Simulation summary

the aqueous cleavage of the Si-C bond of SiF3-CH2SiH3 (a cluster model of SiC or SiCO) by HF with H3O⁺, 3 further explicit waters, etchant at 1 mol/L, its parts already together, associative path by ωB97M-V/SMD//B3LYP-D4 (remark: this method missed its lab check) => electronic energy of the reactant complex relative to the separated reactants -23.4 kJ/mol, electronic energy of the first transition state relative to the separated reactants (Si-F forms and H transfer) -18.9 kJ/mol, electronic energy of the intermediate relative to the separated reactants (adduct) -29.4 kJ/mol, electronic energy of the second transition state relative to the separated reactants (Si-C breaks and H transfer) 90.8 kJ/mol, electronic energy of the product complex relative to the separated reactants -111.4 kJ/mol
H₂O₂-induced oxidation in water of the Al–Sb linkage in an Al(OH)₂(H₂O)–SbH₂ cluster representing AlSb, 3 further explicit waters, etchant at 1 mol/L, multistep oxidation by PBE0-D3(BJ)/SMD//B3LYP-D4 (remark: this method missed its lab check; includes the metal's uptake of water; the metal may hold too few waters) => Gibbs energy of the second transition state relative to the separated reactants (H transfer, 25 °C) 15.0 kJ/mol, Gibbs energy of the third transition state relative to the separated reactants (Sb-O forms, Al-Sb breaks, O-O breaks and H transfer, 25 °C) 21.9 kJ/mol
the gas-phase protolysis WH2Cp2 + CH3C(O)OH → WH2(CH3C(O)O)Cp + CpH by ωB97X-D3(BJ) => W-O distance (new bond in the first product) 2.07 Å, W-O Mayer bond order (new bond in the first product) 1.04, Hirshfeld charge on the W in the first product 0.32 e, H-C distance (new bond in the second product) 1.11 Å, H-C Mayer bond order (new bond in the second product) 0.92
beta-Si₃N₄ (101̄0) (clean surface), surface N atom (bonded to 4 Si; 1.9 Å below the adsorbate-free surface's top heavy atom) beside intact adsorbed BCl3, coverage 0.76 per nm² by HSE06 ΔSCF on r2SCAN+rVV10 geometries (remark: its lab check passed, but had no case like this; at best metastable, as a reacted form is lower; a bond of the surface opens) => core-level N 1s binding energy (from the vacuum level of the adsorbate-free surface, calibrated to one measured line) 404.24 eV, core-level N 1s binding-energy shift (relative to the substrate's own line) 0.65 eV
Hf (P6₃/mmc, no. 194), Agᵢ diffusion by RPBE on r2SCAN geometries (remark: not checked against measurements) => solution energy at the highest saddle (against bulk Ag) 3.58 eV
amorphous oxide of In and Ga in the atomic ratio 1:5, O atom (bonded to 3 Ga at 1.83 to 1.95 Å), defect-free, quenched sample 4 by r2SCAN meta-GGA (remark: such values missed their lab check; a learned potential made the glass) => quadrupole coupling C_Q of ¹⁷O 5.43 MHz, field-gradient asymmetry η 0.06
two-dimensional MoS₂ monolayer, one impact of a neutral 50 eV Ar atom, incident at 55° from the normal, on a line that passes 1.18 Å from S at the top and 1.53 Å from S at the top, slab at 0 K by r2SCAN molecular dynamics (remark: one trajectory, not a mean) => kinetic energy of the atoms that stay (at the run's end, after 701 fs) 6.42 eV, gain in potential energy (at the run's end, after 701 fs) 7.47 eV, energy carried off by the damping that stands for the surrounding solid (at the run's end, after 701 fs) 5.40 eV
reactant complex of the gas-phase protolysis Ir(CH2CHCHCH2)Cp + HCl → Ir(CH2CHCHCH2)Cl + CpH, singlet by PW6B95-D3(BJ)//ωB97X-D3(BJ) (remark: not checked against measurements) => enthalpy at 298 K relative to the separated reactants -30.8 kJ/mol
hydroxylated m-ZrO₂(001) surface with 7.5 nm⁻² of bridging OH, reaction O-H* + SiH3(NiPr2) → O-SiH3* + HNiPr2 (first ligand exchange), 1.07 nm² cell by rev-vdW-DF2//r2SCAN+rVV10 (remark: not checked against measurements; other bonds change too) => adsorption energy before reaction (negative if bound) -0.79 eV, reaction energy (from the separated reactants to the separated products) -0.69 eV, reaction energy (from the separated reactants to the adsorbed products, before desorption) -1.35 eV, desorption energy of the gaseous product 0.66 eV
substitutional P on the Si site with added H near the HfO₂/Si(001) interface, 8.5 Å into the Si from interface 1, the upper (001) face of Si against HfO2 by HSE06 hybrid DFT (remark: one site in one model) => net spin moment (charge state +1) 1 μB, largest Hirshfeld spin of one atom, on P (charge state +1) 0.29 μB
amorphous InGaZnO_x (In/Ga/Zn molar ratio 2/1/3), Zn atom (bonded to 4 O; 3.64 Å from the defect) at an O vacancy holding one H (charge -1; as H on metal; the missing O was bonded to 2 In and 2 Zn; nearest metals Zn at 1.7 Å, In at 1.8 Å, Zn at 2.0 Å, In at 2.4 Å and In at 3.5 Å) by HSE06 on r2SCAN geometries (remark: such values missed their lab check; a learned potential made the glass; it may ionize in a larger cell; metals trap two of the electrons, and in HSE06 such forms are almost never as stable as charge +1) => quadrupole coupling C_Q of ⁶⁷Zn 15.4 MHz
SiO₂(101) (α-cristobalite) terminated by 2.4 OH and 2.4 trimethylsilyloxy groups per nm², band of the symmetric C-H stretch of CH3 bonded to Si (the higher in wavenumber of 2 such; 2 modes per cell) at the reacting site after the step O-H* + HfCl4 → O-HfCl3* + HCl, 1.6 nm² cell by r2SCAN+rVV10 (remark: one of several forms of this termination; the product may have lower forms) => mean length of the stretching bonds 1.094 Å, Cartesian force constant between the bond's two atoms (along the bond) 30.1 eV/Å²